DFT results

formula & symmetry & case & method & remark & result \\
\hline
free-standing (001) slab of polar orthorhombic (Pca21) Hf0.5Zr0.5O2 with 4 cation layers & - & polar axis c, Hf and Zr in alternate planes, with 2 × (O replaced by 2 F) on each face per 26 Å² cell, faces named by its polarization as cut & LDA on r2SCAN+rVV10 geometries & not checked against measurements; the film left that phase as it relaxed, and what it became depends on the search; rough, as the bare film leaves this phase & energy change from the bare film (per O replaced by 2 F, taking up HF and giving off H2O, negative if favorable) -2.733 eV \\
BOCH(CH2N(CH3)2)(CH3) adsorbed on the Cu(111) surface & - & - & rev-vdW-DF2 & - & net Bader charge on the adsorbate 0.07 e; work function change on adsorption (one adsorbate per 0.9 nm²) -1.33 eV; highest harmonic wavenumber of the adsorbate 3031 cm-1 \\
α-cristobalite SiO2(101) with 4.9 single silanols per nm² & - & reaction Sn-O-H* + HfCl4 → Sn-O-HfCl3* + HCl (next cycle's ligand exchange; following O-H* + SnCl4 → O-SnCl3* + HCl and then O-SnCl3* + H2O → O-SnCl2(OH)* + HCl and then O-SnCl2(OH)* + H2O → O-SnCl(OH)2* + HCl and then O-SnCl(OH)2* + H2O → O-Sn(OH)3* + HCl; the grafted Sn is bonded to one O and one OH of the surface), 1.63 nm² cell & rev-vdW-DF2//r2SCAN+rVV10 & r2SCAN+rVV10 missed its lab check on barriers; a lower path may exist & activation barrier (from the adsorbed state) 0.99 eV; transition-state energy (relative to the separated reactants) -0.55 eV; reverse barrier (from the adsorbed products) 0.00 eV; overall barrier (largest rise from any state to a later one, desorption included) 1.34 eV \\
the gas-phase dissociation Mg(OH)(OMe)⁻ → Mg(OH) + OCH3⁻ & - & - & ωB97M-V//ωB97X-D3(BJ) & not checked against measurements & dissociation energy at 0 K 2.83 eV \\
isolated system of one neutral zinc atom and one neutral technetium atom & - & lowest electronic state found, the interaction energy over the bare nuclei's repulsion & scalar-relativistic r2SCAN & not checked against measurements & screening function (0.7 Å apart) 0.0220; screening function (0.8 Å apart) 0.0147; screening function (0.9 Å apart) 0.0102 \\
Si-I & - & substitutional Sc (Sc_Si), charge 0, spin 1/2, about Cs symmetry, nucleus: Si with 3 Si at 2.32 Å and 1 Sc at 2.67 Å, with the most spin & r2SCAN on HSE06 geometries & sensitive to the k-mesh & net spin on the atom (in its Voronoi cell) 0.339 electrons \\
reaction 3 Rh(C2H4)2Cp(g) + 4 SiH4(g) → Rh3Si4(s) + 3 CpH(g) + 6 C2H4(g) + 13/2 H2(g) & - & - & RPBE//rev-vdW-DF2 & this method missed its lab check, putting depositions too far uphill & electronic reaction energy -4.84 eV; reaction free energy with each gas at 1 bar (200 °C) -10.56 eV; reaction free energy with each gas at 1 bar (300 °C) -11.68 eV; reaction free energy with each gas at 1 bar (400 °C) -12.80 eV \\
Bi4I & C2/m, No. 12 & r2SCAN structure, axes b < c < a & DFT (PBEsol) & without dispersion, so weakly bound layers or chains may lie too far apart & product ρλ of resistivity and mean free path (constant mean free path, from the conductivity's mean over directions) 56.9 ×10⁻¹⁶ Ω m² \\
third transition state in the aqueous cleavage of the Ge-H bond of Ge(SiH3)F2-H (a cluster model of SiGe) by OH⁻ & - & 3 further explicit waters, etchant at 1 mol/L, associative path; at this point: H transfer & ωB97M-V/SMD//B3LYP-D4 & - & intrinsic atomic orbital charge on the central Ge 1.39 e; intrinsic atomic orbital charge on the leaving H -0.47 e \\
In-Ga-Zn oxide (amorphous, 1:1:4 metal atomic ratio) & - & Ga atom (bonded to 5 O; to 4 O without the defect; 4.00 Å from the defect) at an O vacancy (charge +2; the missing O was bonded to 1 In and 3 Zn; nearest metals In at 1.6 Å, Zn at 2.5 Å, Zn at 2.5 Å, Zn at 2.7 Å and Ga at 3.0 Å) & r2SCAN meta-GGA & such values missed their lab check; a learned potential made the glass & quadrupole coupling C_Q of ⁷¹Ga 13.5 MHz; field-gradient asymmetry η 0.22 \\
second transition state in the aqueous cleavage of the Ga-O bond of Ga(OH)2(H2O)-OIn(OH)2(H2O) (a cluster model of an oxide of In, Ga, Zn or Sn, such as IGZO or ITO) by F⁻ & - & 3 further explicit waters, etchant at 1 mol/L, a path on which the metal first binds the new group; at this point: Ga-O breaks & ωB97M-V/SMD//B3LYP-D4 & - & Ga-O Wiberg bond order (bond to the leaving group) 0.12; intrinsic atomic orbital charge on the central Ga 1.33 e; intrinsic atomic orbital charge on the leaving O -0.88 e \\
dissociative electron ionisation of an isolated MoOBr3 molecule giving neutral MoBr3, O⁺ and 2 outgoing electrons & - & - & B2GP-PLYP-D3(BJ)//ωB97X-D3(BJ) & not checked against measurements & thermochemical threshold energy at 0 K 20.09 eV \\
SiClCH3* dissociation to SiCH3* + Cl* on Si-terminated IrSi(011) (cell axes ordered b < a < c) & - & - & rev-vdW-DF2 & this method missed its lab check & activation barrier from the adsorbed reactant 0.30 eV \\
B3 AlAs & - & H interstitial (H_i), in its lowest form at each charge & DD-r2SCAN & not checked against measurements & lowest principal value of the elastic dipole (positive if it expands the crystal) (charge -1, Fermi level at the valence band top) -2.2 eV; middle principal value of the elastic dipole (positive if it expands the crystal) (charge -1, Fermi level at the valence band top) 1.1 eV; highest principal value of the elastic dipole (positive if it expands the crystal) (charge -1, Fermi level at the valence band top) 2.0 eV \\
HfO2/nitrided-SiO2 gate stack on Si(001) & - & Si atom (bonded to 3 O at 1.62 to 1.69 Å and 1 N at 1.67 Å; at the SiO2/HfO2 interface nearest the channel's lower face) in a stack & HSE06 ΔSCF & atoms' shifts narrowly missed their lab check; one small model of the interface; the frozen core made Si's shifts 12% too large in test molecules & core-level Si 2p binding-energy shift (relative to the mean line inside the Si) 3.25 eV \\
In-Ga-Zn oxide (amorphous, 4:2:3 metal atomic ratio) & - & Ga atom (bonded to 5 O; to 4 O without the defect; 3.28 Å from the defect) at an O vacancy holding one H (charge -1; as H on metal; the missing O was bonded to 2 In and 1 Zn; nearest metals In at 1.7 Å, In at 2.1 Å, Zn at 2.1 Å, In at 3.4 Å and In at 3.5 Å) & r2SCAN meta-GGA & such values missed their lab check; a learned potential made the glass; metals trap two of the electrons, and in HSE06 such forms are almost never as stable as charge +1; the sign means little, as η is near 1 & quadrupole coupling C_Q of ⁷¹Ga 17.3 MHz; field-gradient asymmetry η 0.99 \\
the gas-phase reaction SiH3(NHtBu) → SiH3 + NHtBu & - & - & CCSD(T)//PBE0-D3(BJ) & not checked against measurements & bond dissociation enthalpy at 298 K 401.4 kJ/mol \\
HBr on hydroxylated bixbyite In2O3(111) with 3.4 bridging OH per nm² & - & coverage 0.56 per nm², reacted: split into Br (on In) and H (on O), 1 Br-H bond opened & rev-vdW-DF2//r2SCAN+rVV10 & not checked against measurements; other products may be lower & reactive adsorption energy from the gas (negative if exothermic) -1.83 eV \\
amorphous WO3 with 4.1 OH per nm² (a model of tungsten's native oxide) & - & reaction Ru(tmm)(CO)3 → C7H5O3Ru* + H* (by C-H scission; Ru(tmm)(CO)3 = tricarbonyl(trimethylenemethane)ruthenium), 1.46 nm² cell & optB88-vdW//r2SCAN+rVV10 & not checked against measurements; one patch of a glass that a learned potential made & reaction energy (from the separated reactants to the adsorbed products) 0.70 eV \\
o-HfO2 (Pca2₁, polar) & - & (001) film at -1% biaxial strain & HSE06 on r2SCAN+rVV10 geometries & not checked against measurements & calculated band gap 6.16 eV \\
one W atom on a free-standing 1H-WSe2 sheet with an O impurity on one Se site of the upper surface & - & where it lands from above, in a periodic sheet of 81 atoms & HSE06+rVV10 on r2SCAN+rVV10 geometries & - & highest filled level relative to the vacuum (on the atom's side) -5.12 eV; lowest empty level relative to the vacuum (on the atom's side) -3.68 eV \\
aqueous cleavage of the Si-Si bond of Si(BH3⁻)(SiH3)(OH)-SiH3 (a cluster model of silicon with boron) by water & - & 3 further explicit waters, in pure water, an alternative to the lowest path found, direct path with no adduct & PBE0-D3(BJ)/SMD//B3LYP-D4 & this method missed its lab check & Gibbs energy barrier at 25 °C (largest rise from the reactants or any minimum reached first) 117.8 kJ/mol \\
ethylenediamine-assisted hydrolysis of the Si–N bond in the silicon nitride cluster model SiF3-N(SiH3)2 in aqueous solution & - & 3 further explicit waters, etchant at 1 mol/L, associative path & ωB97M-V/C-PCM//B3LYP-D4 & this method missed its lab check; the change with temperature is unreliable; ωB97M-V's Si-N barriers are far below those from measured etch rates & log10 of the Eyring rate per bond in s⁻¹ (80 °C, 1 mol/L of etchant) 5.5 \\
α-Al2O3 & - & Al-site Zr (Zr_Al), charge +1, atom: O with 3 Al at 1.85 to 2.01 Å and 1 Zr at 1.98 Å, 2.0 Å from the defect & r2SCAN ΔSCF & such values missed their lab check & core-level O 1s binding-energy shift (relative to the perfect crystal) 0.63 eV; initial-state part of the O 1s shift (relative to the perfect crystal) 0.91 eV; final-state (screening) part of the O 1s shift (relative to the perfect crystal) -0.28 eV \\